Calculated properties

## Al(PO3NH3)(SO4) (P3), (01-11) surface
r2SCAN+rVV10 results
specific surface energy: 0.70 J/m^2

## MgPtIn (F-43m)
r2SCAN results
mean atomic volume: 21.0 A^3/atom

## Ba2GaNbO6 (P-3m1), (11-20) slab
r2SCAN results
specific surface energy: 1.00 J/m^2

## Sm2GeSb (Cmcm), (101) slab
r2SCAN results
specific surface energy: 0.71 J/m^2